rev-vdW-DF2 predicts that the band of the Al-C stretch of CH3 bonded to Al (mixed with the skeletal bend at Al bonded to two C and two O; rock of CH3 bonded to Al; one mode per cell) at the reacting site after the step O-H* + AlMe3 → O-AlMe2* + CH4 on hydroxylated m-HfO₂(1̄11) with 2.3 terminal and 2.3 bridging OH groups per nm² (1.3 nm² per periodic cell) (remark: not checked against measurements; the product may have lower forms) has an infrared intensity (per cell, field normal to the surface) of 0.2 km/mol.
HSE gives a platinum-on-lanthanum substitution in cubic La₂O₃ (Ia3̄, no. 206) (24d Wyckoff site with 6 oxygen neighbors, average site–O distance 2.45 Å) a highest stable charge of 3 e and a lowest stable charge of -3 e.
LAK on r²SCAN geometries gives a Ga atom (bonded to 4 O; 2.94 Å from the defect) at an O vacancy holding two H (charge +2; as one H on metal and a hydroxyl; the missing O was bonded to 3 In and 1 Zn; nearest metals Zn at 1.9 Å, In at 2.1 Å, In at 2.2 Å, Ga at 3.7 Å and In at 3.8 Å) in amorphous In-Ga-Zn oxide (In:Ga:Zn = 2:1:2) (remark: such values missed their lab check; a learned potential made the glass) a quadrupole coupling C_Q of ⁷¹Ga of -10.4 MHz.
rev-vdW-DF2 with HSE06 band edges gives Re on As's site in As2Se3 (C2/m) (on the 4i site with 6 Se neighbours at a mean 2.68 Å, with the pure elements as reservoirs) (remark: not checked against measurements) a formation energy with Fermi level in mid gap of 0.84 eV and a most stable charge with Fermi level in mid gap of 1 e.
HSE06 on r²SCAN geometries gives interstitial C at the threading screw (c-type) dislocation in AlN (P6₃mc, no. 186) ([0001] Burgers vector, [0001] line, energetically preferred core among those found, defect–defect distance along the line 10.0 Å) (remark: not checked against measurements) a transition level above the bulk valence band (+1/0, in the bulk) of 2.80 eV, a transition level above the bulk valence band (0/-1, in the bulk) of 3.63 eV and a transition level above the bulk valence band (-1/-2, in the bulk) of 4.20 eV.
DD-PBE0 on HSE06 geometries predicts that a zinc-on-gallium substitution neighboring a magnesium-on-gallium substitution in zinc-blende GaP (F4̄3m, no. 216) (charge -1, spin 1/2, about Cs symmetry, nucleus: P with 4 Ga at 2.35 to 2.37 Å, 3.73 Å from the atom with the most spin, mean of 2 alike) (remark: probably depends on the cell's size; the isotropic part lacks core polarization) has an isotropic ³¹P hyperfine coupling a of 6.87 MHz and an axial ³¹P hyperfine coupling b (A∥ = a + 2b) of 12.1 MHz.
RPBE on r²SCAN geometries gives gold diffusion by exchange with a vacancy in NbN (P6̄m2, no. 187) (replacing nitrogen, with a nitrogen-site vacancy as its partner) (remark: the same calculation in r2SCAN missed its lab check) an activation energy of diffusion at a fixed vacancy concentration of 2.30 eV.
HSE predicts that a manganese-on-boron substitution in c-BN (charge +1, spin 1/2, about D2d symmetry, nucleus: B with 4 N at 1.54 to 1.57 Å, 2.61 Å from the atom with the most spin, mean of 4 alike) (remark: in a test radical the isotropic part was over 25% off the all-electron value) has an isotropic ¹¹B hyperfine coupling a of 13.3 MHz and an axial ¹¹B hyperfine coupling b (A∥ = a + 2b) of 2.04 MHz.
rev-vdW-DF2 predicts that subsurface interstitial O under the stepped Ru(10-15) surface (the most weakly bound atom of an adsorbed layer of 4.9 O atoms/nm² (5 per cell), with the others left on the surface, most stable site up to 2.15 Å deep) (remark: this method missed its lab check on pure metals) has an energy relative to O on the surface of 2.12 eV.
r²SCAN predicts that an interstitial chlorine atom in W (Pm3̄n, no. 223) (energetically preferred site, Cl with 5 neighboring W) has a shortest Cl-W distance of 2.20 Å and a distance of Cl from the nearest ideal W site of 1.79 Å.
harmonic transition-state theory on rev-vdW-DF2 gives the surface reaction SiH₃CH₃(a) → SiH₂CH₃(a) + H(a) on the Si termination of NbSi₂(101̄2) in the presence of 13.7 preadsorbed Si atoms per nm² (slab cell with a surface area of 1.53 nm²) (remark: this method missed its lab check on clean surfaces' barriers; the layer has a lower arrangement that the search missed) a log10 of the forward rate constant in s⁻¹ (200 °C) of 5.1, a log10 of the forward rate constant in s⁻¹ (300 °C) of 6.2, a log10 of the forward rate constant in s⁻¹ (400 °C) of 7.0, a log10 of the backward rate constant in s⁻¹ (300 °C, per site at unit coverages) of 0.1 and a log10 of the reaction probability per collision from the gas (300 °C) of -5.5.
r²SCAN predicts that a Ga atom (bonded to 5 O; 3.76 Å from the defect) at an O vacancy (charge 0; the missing O was bonded to 1 In and 2 Ga; nearest metals Ga at 1.4 Å, Ga at 1.5 Å, In at 3.3 Å, In at 3.4 Å and Ga at 3.5 Å) in amorphous In-Ga-Zn-O (In:Ga:Zn = 1:2:1) (remark: such values missed their lab check; a learned potential made the glass; includes a lasting rearrangement of the glass; the sign means little, as η is near 1) has a quadrupole coupling C_Q of ⁷¹Ga of -23.0 MHz and a field-gradient asymmetry η of 0.92.
r²SCAN+rVV10 gives polar Pca2₁ HfO₂ with cation-site fractions of 3.12% Mg and 6.25% Ta (zero external stress, single Hf₂₉Ta₂MgO₆₄ SQS cell, concerted ferroelectric switching by O migration across the cation layers via Pbcm) a mean travel of the anions relative to the cations of 0.694 Å and an effective charge of an anion over its travel of -2.03 e.
RPBE//rev-vdW-DF2 predicts that the reaction SiH2I2* → SiH2I* + I* on Si-terminated IrSi(011) (axes b < a < c) precovered with 4.4 PF3 per nm² (slab cell with a surface area of 1.57 nm²) (remark: it binds differently on the clean surface; the clean surface's value is doubtful) has an energy of the transition state less that on the clean surface, both relative to the gas of 2.42 eV.
collision-limit rate theory on ωB97M-V//ωB97X-D3(BJ) predicts that the protolytic elimination of HCl from Mo(NH₂)₃Cl₂ + NH₃ to form Mo(NH₂)₄Cl in the gas phase (remark: this method missed its lab check on rates; no saddle was found, and the real rate may be far lower; a second search found a slower path, over a saddle) has a log10 of an upper bound on the rate constant in cm³ molecule⁻¹ s⁻¹ (100 °C, high-pressure limit) of -19.0, a log10 of an upper bound on the rate constant in cm³ molecule⁻¹ s⁻¹ (200 °C, high-pressure limit) of -16.7, a log10 of an upper bound on the rate constant in cm³ molecule⁻¹ s⁻¹ (300 °C, high-pressure limit) of -15.2 and a log10 of an upper bound on the rate constant in cm³ molecule⁻¹ s⁻¹ (400 °C, high-pressure limit) of -14.1.
r²SCAN gives Ga segregant at the Ti-terminated Al(111)/TiN(111) coincidence interface (1 solute per 0.90 nm², 13:12 surface unit cell match, twist angle 16.1°, TiN strain -1.7% and -1.7%) (remark: not checked against measurements; an idealized interface, with no sites tried inside the TiN) a segregation energy from a substitutional site in bulk Al (negative if bound) (most stable site) of -0.31 eV.